According to r2SCAN meta-GGA, Zr₄Co₃Zn in Pmm2 has a largest sphere-integrated spin magnetic moment of 1.23 μB.

At the r2SCAN+U+rVV10 level, V₃ICl₇ in P3m1 shows a largest sphere-integrated spin magnetic moment of 2.11 μB.

According to r2SCAN meta-GGA, HfTi6In5 in Immm has a largest sphere-integrated spin magnetic moment of 1.08 μB, a mean spin-splitting energy over the uppermost 1 eV of the occupied bands of 0.044 eV, an average spin splitting in the lowest 1 eV of unoccupied states of 0.041 eV, a maximum current spin polarization of 20 % and an E(best non-AM order) − E(best AM order) of 0.3 meV per magnetic atom.

According to r2SCAN+U, Fe₂P₂O₇ in P2₁/c has a largest sphere-integrated spin magnetic moment of 3.44 μB and an E(best non-AM order) − E(best AM order) of -3.6 meV per magnetic atom.

According to r2SCAN+U, Li4CrReO6 in C2 has a largest sphere-integrated spin magnetic moment of 2.40 μB.

At the r2SCAN+U level, La₂MgCrO₆ in C2/m shows a largest sphere-integrated spin magnetic moment of 1.65 μB.

According to r2SCAN+U, Li₂CrCl₄ in C2/m has a largest sphere-integrated spin magnetic moment of 3.45 μB.

At the r2SCAN meta-GGA level, GdAgSeS in P2₁ shows a largest sphere-integrated spin magnetic moment of 6.96 μB and an E(best non-AM order) − E(best AM order) of -1.3 meV per magnetic atom.